compound & symmetry & case & theory & remark & result \\
\hline
In2 N5 Sc2 Y1 & No. 160 & +0.75% strain applied along the [0001] axis & PET-OMAD-S (machine-learned potential) & - & strain-induced change in total energy 0.620 meV/atom; σ$_{uniaxial}$ (tensile > 0) 2.186 GPa \\
Ba1 O8 Sr3 & No. 69 & -3% uniaxial deformation along [001], cell otherwise fixed & r²SCAN & - & strain-induced change in total energy 10.81 meV/atom; σ$_{uniaxial}$ (tensile > 0) -7.283 GPa \\
HfTaS2Se2 & - & sheet, +4.8% biaxial strain in its plane & PET-OMat-S (machine-learned potential) & - & strain-induced change in total energy 42.65 meV/atom; average in-plane stress σ$_{2D}$ (+ tensile, − compressive) 3.527 N/m \\
Mo2 S7 Te1 W2 & No. 156 & +1.6% uniaxial deformation along [11-20], cell otherwise fixed & r2SCAN+D3(BJ) & - & strain-induced change in total energy 3.153 meV/atom; σ$_{uniaxial}$ (tensile > 0) 3.488 GPa \\
Mo2 Ni1 & No. 140 & (001) plane strained biaxially by +1.6%, remaining dimensions unchanged & PET-OMAD-S (machine-learned potential) & - & strain-induced change in total energy 12.12 meV/atom; average of the two in-plane principal stresses (tension taken as positive) 8.503 GPa \\
As5 B1 Ga2 In2 & No. 8 & -1% strain applied along the [100] axis & MACE-MPA-0 (machine-learned potential) & - & strain-induced change in total energy 0.681 meV/atom; σ$_{uniaxial}$ (tensile > 0) -0.922 GPa \\
C1 Ge3 Sn4 & No. 156 & sheared by +5.4% between the [0001] and [1-100] axes & GFN1-xTB (tight binding) & - & strain-induced change in total energy 0.932 meV/atom; shear stress τ 0.757 GPa \\
Ag3 Sn1 Sr4 & No. 25 & ε$_{biax}$ = +3% in the (001) plane & PBEsol & doubtful & strain-induced change in total energy 8.615 meV/atom \\
Ag1 Ga1 P2 Se6 & No. 163 & ε$_{biax}$ = -1% in the (0001) plane & CHGNet 0.3.0+D3(BJ) (machine-learned potential) & - & strain-induced change in total energy 0.510 meV/atom; average of the two in-plane principal stresses (tension taken as positive) -0.389 GPa \\
potassium uranate & No. 139 & ε$_{biax}$ = +2% in the (100) plane & MACE-MPA-0 (machine-learned potential) & - & strain-induced change in total energy 5.503 meV/atom; average of the two in-plane principal stresses (tension taken as positive) 2.244 GPa \\
wurtzite indium nitride & No. 186 & (0001) plane strained biaxially by +2.25%, remaining dimensions unchanged & r²SCAN & doubtful: two programs disagree under PBEsol & strain-induced change in total energy 14.87 meV/atom \\
Au2 Ge7 La4 Ni6 Si1 & No. 121 & ε$_{biax}$ = +2% in the (001) plane & r2SCAN+rVV10 & doubtful & strain-induced change in total energy 6.858 meV/atom \\